1. FeY2Si4 in Amm2: r2SCAN plasma frequency 2.06 eV, Fermi velocity vF (rms) 2.64 ×10⁵ m/s, ρ·λ 33.6 ×10⁻¹⁶ Ω m², smallest principal plasma frequency 1.61 eV, max. plasma freq. 2.45 eV, resistivity–mean free path product along the best axis 24.1 ×10⁻¹⁶ Ω m²
2. AlPtNiSc in F-43m: r2SCAN plasma frequency 3.50 eV, Fermi velocity vF (rms) 4.55 ×10⁵ m/s, ρ·λ 19.0 ×10⁻¹⁶ Ω m²
3. SnZn3Sr2Ge4 in P-4m2: r2SCAN plasma frequency 5.55 eV, Fermi velocity vF (rms) 12.1 ×10⁵ m/s, ρ·λ 20.4 ×10⁻¹⁶ Ω m², smallest principal plasma frequency 0.70 eV, max. plasma freq. 6.78 eV, resistivity–mean free path product along the best axis 13.7 ×10⁻¹⁶ Ω m²
4. Tb2Mg3Ni2 in Cmmm: r2SCAN plasma frequency 4.25 eV, Fermi velocity vF (rms) 4.89 ×10⁵ m/s, ρ·λ 14.5 ×10⁻¹⁶ Ω m², smallest principal plasma frequency 3.69 eV, max. plasma freq. 4.71 eV, resistivity–mean free path product along the best axis 12.3 ×10⁻¹⁶ Ω m²
5. ScHfIn6 in P4/mmm: r2SCAN plasma frequency 5.21 eV, Fermi velocity vF (rms) 8.24 ×10⁵ m/s, ρ·λ 16.4 ×10⁻¹⁶ Ω m², smallest principal plasma frequency 5.14 eV, max. plasma freq. 5.34 eV, resistivity–mean free path product along the best axis 15.8 ×10⁻¹⁶ Ω m²
6. Mn4SnTe8 in R-3m: r2SCAN+rVV10 plasma frequency 2.40 eV, Fermi velocity vF (rms) 3.94 ×10⁵ m/s, ρ·λ 36.6 ×10⁻¹⁶ Ω m², smallest principal plasma frequency 2.09 eV, max. plasma freq. 2.53 eV, resistivity–mean free path product along the best axis 32.7 ×10⁻¹⁶ Ω m²
7. Mn2AlSi in I4/mmm: r2SCAN plasma frequency 3.94 eV, Fermi velocity vF (rms) 3.39 ×10⁵ m/s, ρ·λ 12.5 ×10⁻¹⁶ Ω m², smallest principal plasma frequency 3.59 eV, max. plasma freq. 4.57 eV, resistivity–mean free path product along the best axis 8.93 ×10⁻¹⁶ Ω m²
8. AuRh2Ba5 in I4/mcm: r2SCAN plasma frequency 2.10 eV, Fermi velocity vF (rms) 2.61 ×10⁵ m/s, ρ·λ 32.5 ×10⁻¹⁶ Ω m², smallest principal plasma frequency 2.00 eV, max. plasma freq. 2.28 eV, resistivity–mean free path product along the best axis 29.8 ×10⁻¹⁶ Ω m²
9. Co10FeB3 in Fm-3m: r2SCAN plasma frequency 2.25 eV, Fermi velocity vF (rms) 1.42 ×10⁵ m/s, ρ·λ 19.5 ×10⁻¹⁶ Ω m², current spin polarization 59 %
10. Cu3MgY2Ge4 in P-4m2: r2SCAN plasma frequency 4.20 eV, Fermi velocity vF (rms) 7.06 ×10⁵ m/s, ρ·λ 21.5 ×10⁻¹⁶ Ω m², smallest principal plasma frequency 2.14 eV, max. plasma freq. 4.91 eV, resistivity–mean free path product along the best axis 16.3 ×10⁻¹⁶ Ω m²
11. AlAuNb2 in I4/mmm: r2SCAN plasma frequency 5.00 eV, Fermi velocity vF (rms) 4.79 ×10⁵ m/s, ρ·λ 10.9 ×10⁻¹⁶ Ω m², smallest principal plasma frequency 4.35 eV, max. plasma freq. 5.29 eV, resistivity–mean free path product along the best axis 9.46 ×10⁻¹⁶ Ω m²
12. SnAu2Y2 in P4/mbm: r2SCAN plasma frequency 4.35 eV, Fermi velocity vF (rms) 6.97 ×10⁵ m/s, ρ·λ 18.9 ×10⁻¹⁶ Ω m², smallest principal plasma frequency 3.08 eV, max. plasma freq. 6.15 eV, resistivity–mean free path product along the best axis 9.32 ×10⁻¹⁶ Ω m²